First-principles data

SnPaN (P4/nmm); r2SCAN; states at the Fermi level 0.76 per eV per atom
Pt8La3Sb (R3m); r2SCAN; states at the Fermi level 0.54 per eV per atom